Task: estimate the r2SCAN+rVV10 result for 4H-SiC(000-1), with one H on each top C atom, after adsorbing 6.1 HF per nm² (0.98 nm² cell) (remark: a rebuilt layer, which a real surface needn't reach; from a provisional projection; on the hexagonally stacked one of this polytype's two terraces).
Answer: ⟨ICOHP⟩ of intact C–Si back bonds, before modification, surface C sites taking up 1 added H -7.24 eV and mean ICOHP of the intact C–Si back bonds after modification, for surface C bonded to 1 added H -7.41 eV

Q: What does r2SCAN+rVV10 give for initially bare Si(111), with adatoms and rest atoms (2×2), after adsorbing 7.8 F per nm² (1.53 nm² cell) (remark: a rebuilt layer, which a real surface needn't reach; from a provisional projection)?
A: The initial-state average ICOHP of the back bonds to Si left unbroken, for surface Si that gains 1 added F neighbors is -5.12 eV and the final-state average ICOHP of the unbroken back bonds to Si of surface Si atoms having 1 added F neighbors is -5.61 eV.

Task: estimate the r2SCAN+rVV10 result for the otherwise bare (10$\bar{1}$0) surface of β-Si$_{3}$N$_{4}$ with 1.5 H adatoms per nm² (1.32 nm^2 surface supercell) (remark: from a provisional projection).
Answer: ⟨ICOHP⟩ of intact N–Si back bonds, before modification, surface N sites taking up 1 added H -10.63 eV and mean ICOHP of the intact N–Si back bonds after modification, for surface N bonded to 1 added H -8.65 eV

Task: estimate the r2SCAN+rVV10 result for NiSi(010) (Pnma, b < a and b < c) with 0.9 N atoms per nm² adsorbed on the clean surface (1.13 nm^2 surface supercell) (remark: a rebuilt layer, which a real surface needn't reach; from a provisional projection; the starting surface has a lower form).
Answer: ⟨ICOHP⟩ of intact Ni–Si back bonds, before modification, surface Ni sites taking up 1 added N -1.94 eV and mean ICOHP of the intact Ni–Si back bonds after modification, for surface Ni bonded to 1 added N -1.87 eV